Simulation summary

r²SCAN+rVV10 with HSE06 band edges gives tetragonal Ba3In2O6 (001) on a cubic NaBr (100) substrate a valence offset (film less substrate) of 0.353 eV and a conduction offset (film less substrate) of -2.87 eV.
r²SCAN+rVV10 with HSE06 band edges predicts that monolayer GaSe on Pt3Sn(111) (remark: this method failed a lab check: a barrier's change between two contacts, against spectra) has an electron barrier of 0.936 eV and a hole barrier of 2.05 eV.
r²SCAN+rVV10 with HSE06 band edges gives orthorhombic BaTiO3 (100) on a tetragonal SnF4 (001) substrate a valence offset (film less substrate) of 4.27 eV and a conduction offset (film less substrate) of 2.24 eV.
r²SCAN+rVV10 predicts that a Cr (110)/LiTaO3 (11−20) stack has a spacing of 1.36 Å.
r²SCAN+rVV10 gives a ferroelectric orthorhombic ZrO2 (100)/cubic SrSe (100) junction a work of separation of 0.609 J/m², a shortest distance across of 2.44 Å and an interface dipole of 0.313 eV.
r²SCAN+rVV10 with HSE06 band edges gives hexagonal MoTe2 (0001) on a tetragonal SnO2 (100) substrate a valence offset (film less substrate) of 2.90 eV and a conduction offset (film less substrate) of 1.26 eV.
r²SCAN+rVV10 gives a trigonal Ge2Sb2Te5 (0001)/SiC (110) (F-43m) junction a work of separation of 0.913 J/m², a shortest distance across of 2.19 Å and an interface dipole of -0.557 eV.
r²SCAN+rVV10 with HSE06 band edges gives a tetragonal ZrAl3 (001)/cubic BeSe (110) Schottky contact (remark: this method failed a lab check: a barrier's change between two metals on one substrate) an electron barrier of 1.32 eV and a hole barrier of 2.02 eV.
r²SCAN+rVV10 with HSE06 band edges gives an oP10-CrB4 (001)/palmierite-type Sr3V2O8 (0001) Schottky contact (remark: this method failed a lab check: a barrier's change between two metals on one substrate) an electron barrier of 1.76 eV and a hole barrier of 3.47 eV.
r²SCAN with HSE06 band edges gives Ca3Ba in contact with a-HfSiO4 (remark: a learned potential made the glass; doubtful) a hole barrier of 5.11 eV.
r²SCAN+rVV10 with HSE06 band edges predicts that Fm-3m Cu(100) on F-43m InP(100), fit 2 (remark: this method failed a lab check: a barrier's change between two metals on one substrate) has an electron barrier of 0.691 eV and a hole barrier of 0.691 eV. As measured, Cu on InP has a Schottky barrier for electrons of 0.44 eV (300 K, n-type) and a Schottky barrier for holes of 0.85 eV ((110) face, 300 K, p-type, chemically etched surface, I-V).
r²SCAN+rVV10 with HSE06 band edges gives R-3 CaSnO3(0001) on P63mc BeO(0001)B, fit 2 a valence offset (film less substrate) of 0.678 eV and a conduction offset (film less substrate) of -4.11 eV.
HSE06 + spin-orbit coupling gives Hg0.4375Mg0.5625S0.375Se0.625/Hg0.0625Cd0.375Mg0.5625S0.875Te0.125, strained to MgSe0.875Te0.125 (001) an electron barrier from the first layer into the second of 0.469 eV, a hole barrier from the first layer into the second of 0.00605 eV, a calculated first layer's gap of 1.71 eV and a calculated second layer's gap of 2.18 eV.
r²SCAN+rVV10 with HSE06 band edges gives a cubic NbO (100)/emplectite BiCuS2 (001) Schottky contact (remark: this method failed a lab check: a barrier's change between two metals on one substrate) an electron barrier of 0.365 eV and a hole barrier of 0.837 eV.
r²SCAN+rVV10 gives a tetragonal Sr2ZnN2 (001)/hexagonal ZnO (11-20) junction a work of separation of 2.14 J/m², a shortest distance across of 2.07 Å and an interface dipole of -4.04 eV.
r²SCAN+rVV10 gives an Ir (111)/HfSiO4 (100) stack (remark: this method failed a lab check: a work of adhesion's change between two substrates) a work of separation of 1.08 J/m², a work of adhesion (at most twice the metal's surface energy) of 1.08 J/m² and a contact angle of 129 degrees.
r²SCAN+rVV10 with HSE06 band edges gives a hexagonal HfB2 (11-20)/trigonal SrMg2As2 (10-11) Schottky contact (remark: this method failed a lab check: a barrier's change between two metals on one substrate) an electron barrier of 0.591 eV and a hole barrier of 1.27 eV.
r²SCAN+rVV10 with HSE06 band edges gives Fm-3m PtIn2(111) on I41/amd TiO2(112) (remark: this method failed a lab check: a barrier's change between two metals on one substrate) an electron barrier of 0.203 eV and a hole barrier of 3.39 eV.
r²SCAN+rVV10 gives BiOCl/PtSe2 bilayer a binding energy of 12.3 meV/Å², a spacing of 3.38 Å and an interface dipole of -0.0694 eV.
HSE06 + spin-orbit coupling predicts that In0.0625Ga0.9375As/Al0.4375Ga0.5625As0.625P0.375 on GaAs(001) has an electron barrier from the first layer into the second of 0.290 eV, a hole barrier from the first layer into the second of 0.392 eV, a calculated first layer's gap of 1.19 eV and a calculated second layer's gap of 1.87 eV.
r²SCAN predicts that Al3Mn (Pnma) has a volume of 15 Å³ per atom.
r²SCAN+rVV10 predicts that a cubic CsPbBr3 (100)/cubic PbS (100) junction has a work of separation of 0.500 J/m², a shortest distance across of 2.92 Å and an interface dipole of 0.527 eV.
r²SCAN+rVV10 gives a trigonal Nd2O2Se (0001)/tetragonal LaOF (101) junction a work of separation of 2.00 J/m², a shortest distance across of 2.29 Å and an interface dipole of -0.0690 eV.
r²SCAN+rVV10 predicts that MoSeS/MoxW1−xS2 (x = 0.75) bilayer has a binding energy of 17.6 meV/Å², a spacing of 3.39 Å and an interface dipole of 0.0266 eV.